Calculated properties

Ga4Al2P5As (Pmm2), Cd substituting for Ga (site 1 of 4), 25% Cd / DFT (r2SCAN) / calculated largest eigenvalue gap in the neighborhood of the Fermi level: 1.401 eV / calculated energy gap between occupied and unoccupied states: 0.000 eV
Hf2Zr2C3N (R3m), neutral C-on-N antisite, 32-atom cell / DFT-PBE / mean density of states in a window of roughly ±0.4 eV centred on EF: 0.157 states/eV per atom
Ta2C, (10-10) film, about 8 Å thick, with W for the outermost Ta / WC / mean density of states in a window of roughly ±0.2 eV centred on EF: 0.644 states/eV per atom
Ga3NAs2 (P3m1, No. 156), Se_As (site 1 of 2), 1 in 8 / PET-OMat-S (machine-learned potential) / energy of substitution: -0.45 eV
GeSi2N4 (Pm) / DFT (LDA) / calculated largest eigenvalue gap in the neighborhood of the Fermi level: 3.821 eV / calculated energy gap between occupied and unoccupied states: 3.821 eV
TaS2 (R-3m, No. 166), two-dimensional crystal, 1 layer / DFT-PBE / mean density of states in a window of roughly ±0.2 eV centred on EF: 0.475 states/eV per atom
IrO2 (P42/mnm) / DFT-PBEsol / mean density of states in a window of roughly ±0.4 eV centred on EF: 0.491 states/eV per atom
ordered Si0.5Ge0.5O2 (Pnc2, No. 30), substitutional vanadium on the germanium site, 1 in 4 / hybrid DFT (HSE06) (remark: doubtful) / calculated largest eigenvalue gap in the neighborhood of the Fermi level: 2.874 eV
Ga2S2Te (I41md, No. 109), Sn_Ga, 1 in 12 / PBE0 / calculated energy gap between occupied and unoccupied states: 1.449 eV / total spin moment per cell: 1 μB / max. atomic spin moment ms: 0.258 μB
LiTa2S4, neutral V_Ta in a sheet, 28-atom cell / RPBE (remark: doubtful) / vacuum work function: 5.75 eV
FePdAs2Se2 (P21) / DFT-PBEsol / length of lattice vector a: 5.846 Å / b lattice parameter: 5.842 Å / unit-cell parameter c: 5.863 Å / density: 7.796 g/cc / average nearest-neighbor distance: 2.353 Å / lattice angle β of the conventional cell: 90.55 deg
BiSb3SeTe5 (Cm, No. 8), (010) face, 4.3 Å film / HSE06@PBE / ionisation energy: 5.44 eV